1. ordered ZnSnAs1.5Sb0.5 in C2: DFT-r2SCAN shortest Zn–neighbor distance in the first coordination shell 2.464 Å, distance from Zn to its farthest first-shell neighbor 2.625 Å